Q: What does PBEsol ΔSCF on r2SCAN+rVV10 geometries give for a surface Ti atom (bonded to 5 O, and to F of the adsorbate; 1.6 Å below the adsorbate-free surface's top heavy atom; one of 2 alike) beside reacted XeF2 (split into Xe (with no bond to the surface) and 2 × F (on Ti)) on hydroxylated anatase TiO2(001) at a terminal OH coverage of 4.7 nm⁻² (surface concentration Γ = 0.78 nm⁻²) (remark: its lab check passed, but had no case like this; the real surface's full reconstruction is left out; other products may be lower; less sure for a transition metal in a compound)?
A: The titanium 2p3/2 core-electron binding energy shift (ΔCEBE) from the same level in the substrate is 0.03 eV.